[r²SCAN+rVV10] Ni3Co3V (10-10) surface [P63/m], 11.4 Å thick (remark: doubtful): density of states within about 0.2 eV of the Fermi level = 0.748 states/eV per atom, spin polarisation near the Fermi level = -42.06 %, largest spin moment on one atom = 2.113 μB
[HSE06] Ca2MgRh2 [P4/mbm]: density of states within about 0.2 eV of the Fermi level = 0.228 states/eV per atom